First-principles data

Crystal; Symmetry; Case; Theory; Result
tetragonal RhNi2Mn; P4/mmm, No. 123; -; r2SCAN meta-GGA; "magnetisation 1.28 T; spin polarisation at Fermi level -1 %"
monoclinic TiMn3MgO8; Cm, No. 8; -; r2SCAN+U; "elastic constant (C11) 217 GPa; elastic constant (C12) 86.9 GPa; elastic constant (C13) 81.0 GPa; elastic constant (C22) 226 GPa; elastic constant (C23) 75.5 GPa; elastic constant (C33) 252 GPa"
tetragonal Au2Ag2Sb; P4/mbm, No. 127; recoil-free γ-ray resonance absorption by antimony-121; r2SCAN meta-GGA; "isomer shift against InSb (Sb) -3.40 mm/s; quadrupole coupling (Sb) 2.63 mm/s; field gradient Vzz (Sb) -6.00 ×10²¹ V/m²; field gradient's asymmetry (Sb) 0.00"
orthorhombic RuTlCsF6; Imm2, No. 44; -; r2SCAN meta-GGA; "energy above hull 36 meV/atom; cohesive energy 3.90 eV/atom; density 4.81 g/cm³; formation energy with spin-orbit coupling -2.286 eV/atom"
trigonal GaScMgCl6; P-31c, No. 163; -; r2SCAN + SOC; "valence spin splitting 0.00 meV; valence spin splitting coefficient α 0.00 eV Å; conduction spin splitting 0.00 meV; conduction spin splitting coefficient α 0.00 eV Å"
tetragonal AgTiHf2; P4/mmm, No. 123; -; r2SCAN meta-GGA; "interband ε2 (0.5 eV) 62; interband ε2 (0.75 eV) 38; interband ε2 (1 eV) 28; interband ε2 (1.25 eV) 35; interband ε2 (1.5 eV) 44; interband ε2 (2 eV) 26"
Pt12CuSn3; P4/mmm; -; r2SCAN meta-GGA; states at the Fermi level 0.66 per eV per atom
Pd2Pt3In2; C2/m; -; r2SCAN meta-GGA; "interband ε2 (3 eV) 9.9; interband ε2 (5 eV) 6.4"